In8N5P3 (space group Pm) | HSE | near-Fermi-level density of states (DOS, window half-width ≈ 0.4 eV) 0.051 states/eV per atom
ZrNiSi (space group P4/nmm), point defect Al_Ni, site fraction 1/8 | SOGGA | near-Fermi-level density of states (DOS, window half-width ≈ 0.4 eV) 0.556 states/eV per atom
Hf6VSb2 (space group P31m), neutral antisite vanadium on the Sb sublattice, 27-atom host supercell | r²SCAN | average outward displacement of the defect's nearest neighbors -0.105 Å | maximum displacement of a host atom from its unrelaxed position 0.282 Å
TaW3S7Te (space group P1) | mBEEF (remark: doubtful) | near-Fermi-level density of states (DOS, window half-width ≈ 0.4 eV) 0.287 states/eV per atom
BaPt4In6 (space group I-42m), (100) surface, 10.6 Å slab | r²SCAN | avg. NN distance r_NN 2.730 Å | slab thickness between the outermost nuclei 9.830 Å | separation of the closest pair of atoms 2.607 Å
Mo4S7Te (space group Cm), point defect V_Mo^0 (site 2 of 4), 24-atom cell, μ_i = μ_i(pure element) | rev-vdW-DF2 | defect formation enthalpy ΔH_f 5.0 eV
Y2PdAuAl4 (space group Amm2), point defect Y_Pd^0, 32-atom host supercell | HISS | near-Fermi-level density of states (DOS, window half-width ≈ 0.4 eV) 0.258 states/eV per atom
Pb2Sn2SeTe3 (space group R-3m), (10-10) surface, 6.4 Å slab | r²SCAN | specific surface energy 0.3 J m-2